Calculated properties

r2SCAN+rVV10 predicts that the reaction Ru(tmm)(CO)3 → Ru(tmm)(CO)2* + CO* (Ru(tmm)(CO)3 = tricarbonyl(trimethylenemethane)ruthenium) at a full inhibitor layer of imidazole (bound by imidazole → C3H3N2* + ½ H2; 4.4 per nm²), less one molecule per cell, on pristine Ru(0001) (1.57 nm² cell) (remark: the inhibitors move aside, over an unknown barrier) has a Bader atomic charge of the C atom taking part in the reaction, at the transition state of 0.64 e.